Calculated properties

r²SCAN run on cubic Mo (molybdenum) (space group Im-3m, #229), Si_Mo-C_i pair, 108-site supercell, 2.40 Å apart, sharing no host neighbours, C beside 5 Mo (remark: not checked against measurements; the interaction reaches far, so further shells and periodic images may matter) finished: binding energy (positive if they attract) = -0.746 eV